According to HSEsol+SOC, Ag7In [Fm-3m] has a volume of 17.3 Å³/atom.
At the r²SCAN level, W3Ta2Mo7 [Immm] shows a volume of 16.0 Å³/atom.
According to LDA, Na2TlInBr4 [P2/m] (-3% uniaxial strain along [100]) has an energy relative to the unstrained cell of 1.224 meV/atom and a uniaxial stress, positive in tension of -0.436 GPa.
According to r²SCAN, HfTi5N6 [P4/mmm] has a resistivity from phonons at 300 K (in the basal plane) of 20.36 μΩ cm, a resistivity from phonons at 300 K (along c) of 77.99 μΩ cm, an electron-phonon coupling constant λ of 0.740 and an electrons' mean free path at 300 K of 3.230 nm.
According to HISS+SOC, VPd3Cu2 [P4/mmm] has a calculated band gap of 0.00 eV.
At the TASK level, Bi2AlO4F [C2/m] shows a hole mass (harmonic mean over directions) of 1.010 m_e.
At the HSE06 level, PdIn2 [I4/mcm] shows a volume of 20.6 Å³/atom.
At the PET-OMAD-S (machine-learned potential) level, GaAlN2 [R-3m] (at 6 GPa) shows a volume of 8.7 Å³/atom.
According to PET-OMat-S (machine-learned potential), MgGeP2 [P-4m2] has a lowest optical phonon at the zone centre (negative if imaginary) of 104.6 cm⁻¹.
At the r²SCAN level, IrOCl [P3m1] shows a calculated band gap of 1.08 eV.
At the HSE06 level, Ba2AgAuO4 [C2/m] shows a lowest optical phonon at the zone centre (negative if imaginary) of 45.93 cm⁻¹.
According to GGA-PBEsol, ZnSbP [I212121] has a density of states within about 0.2 eV of the Fermi level of 0.016 states/eV per atom.
According to r2SCAN+SOC, Ti3Ru2Ir [P4/mmm] has a volume of 14.5 Å³/atom.
At the GGA-PBEsol level, SrEuIr4Ge4 [Cmmm] shows a density of 11.84 g/cm³, a mean distance to the nearest neighbour of 2.608 Å, a lattice constant a of 5.880 Å, a lattice constant b of 10.54 Å, a lattice constant c of 5.881 Å and a mean distance from the Eu site to its 16 nearest neighbours of 3.290 Å.
At the GAM level, Zn3Ga [R-3m] (remark: doubtful: it relaxed to a cell whose proportions differ from the given one's by over 8%) shows an energy of formation of -0.05 eV/atom.
At the MACE-MPA-0 (machine-learned potential) level, Hf3V3C2N4 [P3m1] (remark: without LO-TO splitting) shows a top optical phonon of 554 cm-1.
According to r²SCAN, MgLaIr2Ge2 [P-3m1] has a resistivity times mean free path, ρλ (along c) of 16.17 10⁻¹⁶ Ω m².
At the SOGGA11 level, BaMgPtGe2 [I-4m2] shows a density of states within about 0.2 eV of the Fermi level of 0.409 states/eV per atom.
At the r²SCAN level, CaNbO3 [I4/mcm] shows an energy of formation of -3.03 eV/atom.
According to vdW-DF-C09, MoNi2Al [P4/mmm] has a density of states within about 0.2 eV of the Fermi level of 0.855 states/eV per atom and a mean Fermi velocity of 3.460 10⁵ m/s.
According to r²SCAN, CaPdSiN [P4/nmm] has a volume of 15.7 Å³/atom.
At the LAK level, Pt3Se8 [R-3] (remark: doubtful: it includes the strain energy of another functional's geometry) shows an energy of formation of -0.14 eV/atom.
According to TASK, Cs4AuHCl2 [P2/m] (remark: doubtful) has a mean electron mass of 1.13 m_e.
At the LC-ωPBE+SOC level, Cu2InGaO4 [C2/m] shows a calculated smallest direct gap of 7.654 eV.